DFT results

With rev-vdW-DF2, we obtain for an ordered monolayer of the phosphonic acid C11H25O3P (R-PO(OH)2 → RPO3H* + H*, R = undecyl, H* on a surface anion) on bare rutile TiO2(110) (2.61 molecules per nm², 1 per cell) (remark: this kind of calculation missed its lab check; sensitive to the slab's thickness; such tilts were far too large) a tilt of the tails from the surface normal of 62 degrees.

With rev-vdW-DF2, we obtain for an ordered monolayer of the sulfonic acid C12H26O3S (R-SO3H → RSO3* + H*, R = dodecyl, H* on a surface anion) on bare tetragonal SrTiO3(001), TiO2-ended (areal density 3.3 nm⁻², 1-molecule supercell) (remark: this kind of calculation missed its lab check; such tilts were far too large) a tilt of the tails from the surface normal of 56 degrees.

Calculations on an ordered monolayer of the alcohol C10H5F17O (R-OH → RO* + H*, R = 1H,1H,2H,2H-perfluorodecyl, H* on a surface anion) on bare GaN(10-10) (3.04 molecules per nm², 1 per cell) with rev-vdW-DF2 (remark: this kind of calculation missed its lab check; such tilts were far too large) yield a tilt of the tails from the surface normal of 42 degrees.

Calculations on an ordered monolayer of the alcohol C10H5F17O (R-OH → RO* + ½ H2, R = 1H,1H,2H,2H-perfluorodecyl) on pristine (111) facet of Cu (areal density 3.04 nm⁻², 1-molecule supercell) with rev-vdW-DF2 (remark: this kind of calculation missed its lab check; such tilts were far too large) yield a tilt of the tails from the surface normal of 45 degrees.

With rev-vdW-DF2, we obtain for an ordered monolayer of the phosphonic acid C8H19O3P (R-PO(OH)2 → RPO3* + H2, R = octyl) on pristine (111) facet of Ni (areal density 3.85 nm⁻², 1-molecule supercell) (remark: this kind of calculation missed its lab check; such tilts were far too large) a tilt of the tails from the surface normal of 47 degrees.

Calculations on an ordered monolayer of the alkyne C12H5F17 (R-C≡CH → RCC* + ½ H2, R = 1H,1H,2H,2H-perfluorodecyl) on bare Co(0001) (3.17 molecules per nm², 1 per cell) with rev-vdW-DF2 (remark: this kind of calculation missed its lab check; such tilts were far too large) yield a tilt of the tails from the surface normal of 44 degrees.

With rev-vdW-DF2, we obtain for an ordered monolayer of the thiol C11H25NS (R-SH → RS* + ½ H2, R = 11-aminoundecyl) on pristine (111) facet of Ag (areal density 4.63 nm⁻², 1-molecule supercell) (remark: this kind of calculation missed its lab check; without the metal adatoms that real thiolates bind; such tilts were far too large) a tilt of the tails from the surface normal of 38 degrees.

Calculations on an ordered monolayer of C6H6O (R-OH → RO* + H*, R = phenyl, H* on a surface anion) on unmodified AlN (10-10) surface (areal density 3.24 nm⁻², 1-molecule supercell) with rev-vdW-DF2 (remark: this kind of calculation missed its lab check; such tilts were far too large) yield a tilt of the tails from the surface normal of 58 degrees.

Calculations on an ordered monolayer of the amine C12H27N (R-NH2 → RNH2*, R = dodecyl) on bare Pd(111) (3.81 molecules per nm², 1 per cell) with rev-vdW-DF2 (remark: this kind of calculation missed its lab check; r2SCAN+rVV10's magnetism here may be an artefact; such tilts were far too large) yield a tilt of the tails from the surface normal of 48 degrees.

Calculations on an ordered monolayer of the carboxylic acid C13H23F3O2 (R-COOH → RCOO* + ½ H2, R = 12,12,12-trifluorododecyl) on pristine (110) facet of W (areal density 3.54 nm⁻², 1-molecule supercell) with rev-vdW-DF2 (remark: this kind of calculation missed its lab check; such tilts were far too large; a carboxylate has bent over, and binds through its carbon too) yield a tilt of the tails from the surface normal of 51 degrees.

Calculations on an ordered monolayer of the phosphonic acid C10H6F17O3P (R-PO(OH)2 → RPO3* + H2, R = 1H,1H,2H,2H-perfluorodecyl) on pristine (111) facet of Rh (areal density 2.3 nm⁻², 1-molecule supercell) with rev-vdW-DF2 (remark: this kind of calculation missed its lab check; such tilts were far too large) yield a tilt of the tails from the surface normal of 56 degrees.

With rev-vdW-DF2, we obtain for an ordered monolayer of the phosphonic acid C7H9O3P (R-PO(OH)2 → RPO3H* + H*, R = benzyl, H* on a surface anion) on bare (001) surface of the monoclinic polymorph of WO3 (areal density 1.84 nm⁻², 1-molecule supercell) (remark: this kind of calculation missed its lab check; such tilts were far too large; protons moved, so the layer isn't quite the equation's product) a tilt of the tails from the surface normal of 87 degrees.

With rev-vdW-DF2, we obtain for an ordered monolayer of the sulfonic acid C8H18O3S (R-SO3H → RSO3* + ½ H2, R = octyl) on pristine (111) facet of Ir (areal density 5.24 nm⁻², 1-molecule supercell) (remark: this kind of calculation missed its lab check; such tilts were far too large) a tilt of the tails from the surface normal of 30 degrees.

With rev-vdW-DF2, we obtain for an ordered monolayer of the phosphonic acid C6H7O3P (R-PO(OH)2 → RPO3H* + ½ H2, R = phenyl) on unmodified TiC (100) surface (areal density 3.57 nm⁻², 1-molecule supercell) (remark: this kind of calculation missed its lab check; such tilts were far too large) a tilt of the tails from the surface normal of 39 degrees.

Calculations on an ordered monolayer of the phosphonic acid C10H6F17O3P (R-PO(OH)2 → RPO3H* + H*, R = 1H,1H,2H,2H-perfluorodecyl, H* on a surface anion) on bare rutile SnO2(110) (2.33 molecules per nm², 1 per cell) with rev-vdW-DF2 (remark: this kind of calculation missed its lab check; sensitive to the slab's thickness; such tilts were far too large; protons moved, so the layer isn't quite the equation's product) yield a tilt of the tails from the surface normal of 56 degrees.